Computed values

[DFT (PBEsol)] Ru substituting for Al at the Σ5 (310)[001] symmetric tilt grain boundary in CsCl-type RuAl, one antisite atom per 0.84 nm² (remark: not checked against measurements): energy of the solute at its most stable segregation site minus that on a substitutional site in bulk RuAl = -0.72 eV